DFT results

amorphous In-Ga-Zn oxide (In:Ga:Zn = 1:1:2), Zn atom (neighbours O at 2.03, 2.06, 2.08, 2.14 and 2.48 Å; nearest metal Zn at 2.93 Å; 2.38 Å from the defect) at interstitial H (charge 0; as H on metal; nearest metals Zn at 1.8 Å, Zn at 2.4 Å, Zn at 2.4 Å, Zn at 2.7 Å and Zn at 3.1 Å); r²SCAN (remark: a learned potential made the glass; this form is never the stable one in HSE06); net s spin on the atom (in its PAW sphere) -0.003 electrons; net p spin on the atom (in its PAW sphere) -0.001 electrons; net d spin on the atom (in its PAW sphere) 0.005 electrons
dissociation of adsorbed SiCl2F into adsorbed SiClF and Cl on Ni/Si-terminated NiSi(010) (b < a < c setting); RPBE//rev-vdW-DF2 (remark: not checked against measurements); reaction energy (each species adsorbed separately) -0.59 eV
bare W(110), reaction HfCl4 → HfCl3* + Cl* at a full inhibitor layer of 3-hexyne (bound by hexyne → C6H9* + ½ H2; 3.4 per nm²), less one molecule per cell,, 1.48 nm² cell; rev-vdW-DF2//r2SCAN+rVV10 (remark: not checked against measurements; from a constrained structure, not a true saddle; the top may be a constrained point on the way into the layer); transition-state energy (relative to the separated reactants) -0.31 eV; shift of the transition-state energy by the inhibitor (inhibited less uninhibited surface, each at its best site) 2.31 eV
amorphous SiO2 with 4.1 OH per nm², carrying the product of Ru(chd)(CO)3 → Ru(chd)(CO)2* + CO, H2 adsorbed, cell footprint 1.45 nm², gas pressure set to 10 Pa; transition-state theory on rev-vdW-DF2//r2SCAN+rVV10 (remark: not checked against measurements; one patch of a glass that a learned potential made; the precursor's own reaction is doubtful; the slab has a lower form); log10 of the equilibrium fractional coverage by the intact molecule, ignoring reactions (250 °C) -7.7
reduced-density amorphous InGaZnO4 (ρ = 5.53 g cm⁻³), In atom (bonded to 5 O; 3.25 Å from the defect) at an O vacancy (charge 0; the missing O was bonded to 2 In and 1 Ga; nearest metals In at 1.5 Å, In at 2.0 Å, Ga at 2.9 Å, Ga at 3.2 Å and In at 3.2 Å); r²SCAN (remark: not checked against measurements; a learned potential made the glass; with the core hole its sign may differ); initial-state In 1s binding-energy shift (relative to its element's mean in the defect-free film) 0.12 eV; initial-state In 1s binding-energy shift (relative to the same atom without the defect) 0.07 eV
regular Zn-O bonding site near the all-amorphous interface of SiO2 on InGaZnO4, 0.6 Å into the amorphous SiO2 from interface 1, total charge 0, reaction: Zn-O + H2O → Zn-OH + H-O; r²SCAN (remark: one path at one site in one model; the bonds that change differ from those named; not checked against measurements); energy of the initial state relative to the neutral site alone and H2O in the gas -0.33 eV; energy of the transition state relative to the neutral site alone and H2O in the gas 1.66 eV; energy of the final state relative to the neutral site alone and H2O in the gas 1.40 eV
solid Sn(C12H26N2) (C12H26N2 has SMILES CC([N-]C(C)(C)C)C(C)[N-]C(C)(C)C), molecular crystal in the P21/c structure, primitive cell of 8 formula units; rev-vdW-DF2; density 1.499 g/cm³; lattice constant along the unique axis 6.328 Å
HfCl4 on Mo(110) precovered with 0.5 ML O in threefold hollow sites, (2×1) cell, coverage 0.89 per nm², reacted: split into HfCl3 (on Mo and O) and Cl (on Mo), 1 Hf-Cl bond opened; vdW-DF2 (remark: not checked against measurements; other products may be lower); reactive adsorption energy from the gas (negative if exothermic) -1.52 eV
boron substituted for one aluminum atom 2.7 Å beneath the aluminum-terminated (110) surface of gamma TiAl, Miller indices in the 4-atom cell setting; RPBE on rescaled rev-vdW-DF2 geometries (remark: the same calculation in rev-vdW-DF2 missed its lab check on pure metals); substitution energy (B taken from gaseous BH3 minus 3/2 H2, Al returned to solid Al) 0.96 eV; segregation energy (from the like site 5.5 Å deep, negative if this site is favored) 0.09 eV
the gas-phase reaction SiH2(NMe2)2 + NH3 → SiH2(NH2)(NMe2) + HNMe2; PBE0-D3(BJ); magnitude of the transition state's imaginary frequency 1298 cm-1; N-H distance in the transition state (breaking bond) 1.340 Å; Si-N distance in the transition state (breaking bond) 1.889 Å; N-H distance in the transition state (forming bond) 1.254 Å; Si-N distance in the transition state (forming bond) 2.017 Å
gas-phase dissociative electron attachment e⁻ + SiCl2(OMe2) → SiCl(OMe2) + Cl⁻; ωB97M-V//ωB97X-D3(BJ) (remark: not checked against measurements); thermochemical threshold energy at 0 K 0.95 eV
amorphous mixed oxide of indium, gallium and zinc in the atomic proportions 10:1:1, O atom (of those within 4 Å) whose 1s level changes most at an O vacancy (charge 0); LAK with a full core hole on r2SCAN geometries (remark: such values missed their lab check; a learned potential made the glass; most sites may ionize in a larger cell; some sites include a lasting rearrangement of the glass); shift of the centroid of the O K-edge absorption (relative to the same atom without the defect, mean over 14 sites) -0.17 eV; shift of the centroid of the O K-edge absorption (relative to the same atom without the defect, lowest of 14 sites) -0.63 eV; shift of the centroid of the O K-edge absorption (relative to the same atom without the defect, highest of 14 sites) 0.10 eV; scatter (1σ) of the shift of the centroid of the O K-edge absorption (over 14 sites) 0.24 eV; shift of the centroid of the O K-edge absorption (relative to the same atom without the defect, mean over the 3 sites where it's bonded to 2 In and 1 Ga) -0.08 eV; shift of the centroid of the O K-edge absorption (relative to the same atom without the defect, mean over the 5 sites where it's bonded to 4 In) -0.18 eV
AlN (wurtzite), B content 4.17% of cation sites, (0001) film, +3% epitaxial strain, one Al46B2N48 SQS supercell; LDA (remark: the same calculation in r2SCAN+rVV10 missed its lab check); optical permittivity perpendicular to c 4.59; optical permittivity along c 4.75
Si-I, N_i–Bi_Si pair, charge +1, Cs symmetry, local vibrational mode: the highest of 3; PBEsol at r2SCAN's lattice; harmonic wavenumber (64-site cell, one k-point) 942 cm-1
a-SiOC (9 at.% C, H-free, Si42C10O64 supercell), one CO2 molecule, most stable site in a single supercell, center 2.97 Å from the nearest unperturbed host atom, shortest guest–host distance d(O–O) = 2.96 Å; r2SCAN on r2SCAN+rVV10 geometries (remark: not checked against measurements; the glass is a bond-switching model; for the intact gas, which may also react with the glass); solution energy (from the free gas, negative if bound) -0.15 eV
3C-SiC, B_C, 3C polytype, charge +1, spin 1, about C3v symmetry, nucleus: C with 4 Si at 1.88 to 1.89 Å, 6.16 Å from the atom with the most spin, mean of 6 alike; DD-PBE0 on HSE06 geometries (remark: the ground state is unsure); isotropic ¹³C hyperfine coupling a 1.29 MHz; axial ¹³C hyperfine coupling b (A∥ = a + 2b) 1.12 MHz; net spin on the atom (in its Voronoi cell) 0.019 electrons
gaseous VI2; ωB97M(2)//PBE0-D3(BJ); energy of the broken-symmetry doublet relative to the quartet 81.4 kJ/mol
first transition state in the aqueous oxidation of the Si-Ge bond of Si(GeH3)(OH)2-GeH3 (a cluster model of SiGe) by H2O2 with HF, 3 further explicit waters, etchant at 1 mol/L, its parts already together, multistep oxidation; at this point: Si-O forms and 3 H transfers; B3LYP-D4/C-PCM; Si-Ge distance (bond to the leaving group) 2.394 Å; magnitude of the imaginary frequency 120 cm-1; Si-O distance (forming bond) 2.148 Å; angle between the forming bond and the bond to the leaving group 86 degrees
amorphous Si3N4 with surface densities of 4.3 NH2 and 4.3 NH per nm², reaction phenol → OPh* + H* (by O-H scission, opening one of the surface's Si-N bonds), cell footprint 1.16 nm², gas pressure set to 10 Pa; transition-state theory on rev-vdW-DF2//r2SCAN+rVV10 (remark: this method missed its lab check on sticking probabilities; its edge-sharing tetrahedra may be unusually reactive; one patch of a glass that a learned potential made; the product can fall back, so it assumes a further step that takes 1 s; the slab has a lower form); log10 of the net rate per site in s⁻¹, ignoring competing reactions (150 °C) -3.2; log10 of the net rate per site in s⁻¹, ignoring competing reactions (250 °C) -2.8; log10 of the net rate per site in s⁻¹, ignoring competing reactions (350 °C) -3.6; log10 of the net rate per site in s⁻¹, ignoring competing reactions (450 °C) -4.9
reaction Ti(N(CH3)2)2(Cp)* → Ti(N(CH3)2)(Cp)* + N(CH3)2* on Al-terminated Al3Ti(110); RPBE//rev-vdW-DF2 (remark: this method puts whole depositions too far uphill); reaction energy (each species adsorbed separately) -0.65 eV
hydroxylated (0001) surface of α-Al2O3 with a bridging OH density of 15.3 nm⁻², surface O atom (bonded to 2 Al, and to Al of the adsorbate; accepting an H bond from O; 0.1 Å above the adsorbate-free surface's top heavy atom) beside the adsorbed product of the step O-SiMe3* + AlMe3 → O-AlMe2* + SiMe4 (earlier: SiMe3(NMe2) binds at O-H and loses NMe2 as HNMe2), at a coverage of 0.73/nm²; r2SCAN+rVV10 (remark: the product may have lower forms); shortest bond length O-Al 1.80 Å; longest bond length O-Al 1.89 Å; bond length O-Al (to the adsorbate) 1.78 Å; hydrogen-bond length from H to its acceptor (accepted from O) 2.25 Å
silicon at a coherent Σ3 (111)[1-10] twin boundary in face-centered cubic iridium, taking the place of iridium atoms, 5.21 solute atoms per square nanometre; LAK + Landauer transport (remark: the same calculation in r2SCAN missed its lab check on pure metals' clean boundaries; may not be converged); specific resistance added to the clean boundary's 0.414 fΩ m²; specific resistance 0.513 fΩ m²; mean electron reflection probability 48.8 %; Landauer conductance per area 0.9501 ×10¹⁵ S/m²
NH2N bound to the (001) face of β-Mo2N terminated by both molybdenum and nitrogen; optB88-vdW//rev-vdW-DF2 (remark: the same calculation in rev-vdW-DF2 missed its lab check); formation energy (against NH3(g) and H2(g)) 0.23 eV
near-surface F diffusion into the Si-terminated C54-TiSi2(111) slab, axes a < b < c, the most weakly bound atom of an adsorbed layer of 4.4 F atoms/nm² (3 per cell), with the others left on the surface, from its most stable site on the surface to that up to 2.15 Å deep; RPBE on rescaled rev-vdW-DF2 geometries (remark: not checked against measurements; the clean surface is partly reconstructed; metastable, as a structure with another adatom moved lies lower; a lower route may have been missed; the saddle leads to a state with another adatom moved); overall barrier (without zero-point energy) 3.20 eV
cleavage of the GeF2(OH)–F bond in gas-phase GeF3(OH); r2SCAN-D4//ωB97X-D3(BJ) (remark: not checked against measurements); bond dissociation energy at 0 K 5.22 eV
ZrF4 (β polymorph), (-111) surface, reaction Zr(CH3)2* + F* + Al(CH3)3(g) → Zr(CH3)3* + AlF(CH3)2(g) at a top Zr atom (originally bonded to 6 F), 1.80 nm² slab cell; rev-vdW-DF2//r2SCAN+rVV10 (remark: not checked against measurements); reaction energy of the ligand's uptake 0.57 eV
gas-phase reaction CH3CH2OH → CH3CHOH + H; a collision-limit estimate on r2SCAN-D4//PBE0-D3(BJ) with Lindemann falloff (remark: not checked against measurements); log10 of an upper bound on the rate constant in s⁻¹ (300 °C, in 100 Pa of N2) -16.5
gaseous InMe(NH2)2, name: diamido(methyl)indium; PBE0-D3(BJ)//ωB97X-D3(BJ) (remark: not checked against measurements); vertical ionization energy 8.35 eV; adiabatic electron affinity 0.32 eV; anion vertical detachment energy 1.05 eV
gaseous SiH3(tBu), name: (tert-butyl)silane; ωB97X-D3(BJ); Si-H distance (center to ligand) 1.490 Å; Si-C distance (center to ligand) 1.883 Å; C-Si-H angle 110 degrees; H-Si-H angle 109 degrees
dopant–vacancy pair (Fe on Ti, vacancy on O) at the 180° domain wall parallel to (100) in tetragonal BaTiO3, with a and b clamped to SrTiO3, charge +1, defect at (0.5, 0.5, 0.5) and (0.5, 0.5, 0) of the non-polar parent's cell, one defect per 65 Å² of wall; r2SCAN on r2SCAN+rVV10 geometries (remark: not checked against measurements; the defect partly reverses its neighbours; uncorrected for its images' field, which can attract the wall); binding energy to the wall (positive if they attract) 0.023 eV; size of its energy difference between the two domains 0.027 eV
amorphous mixed oxide of indium, gallium and zinc in the atomic proportions 3:1:2, O atom (neighbours Zn at 2.02 Å (which has 4 O), In at 2.15 Å (5 O), In at 2.17 Å (6 O), Zn at 2.23 Å (5 O); 3.23 Å from the defect) at an O vacancy holding one H (charge +1; as H on metal; the missing O was bonded to 2 In and 2 Zn; nearest metals Zn at 1.8 Å, In at 2.1 Å, In at 2.5 Å, Zn at 2.6 Å and In at 3.1 Å); r²SCAN (remark: such values missed their lab check; a learned potential made the glass); quadrupole coupling C_Q of ¹⁷O 3.95 MHz; field-gradient asymmetry η 0.29
gas-phase dissociative ionization e⁻ + TiMeCl → TiMe⁺ + Cl + 2 e⁻; B2GP-PLYP-D3(BJ)//ωB97X-D3(BJ) (remark: not checked against measurements); thermochemical threshold energy at 0 K 11.29 eV